First-principles data

DFT (r2SCAN) gives tetragonal TaNb$_2$B$_2$ [P4/mbm] a volume of 12.7 Å³ per atom.
r²SCAN0 predicts that tetragonal ordered Sr$_{0.8}$Ca$_{0.2}$O [I4/m] has a volume of 16.3 Å³ per atom.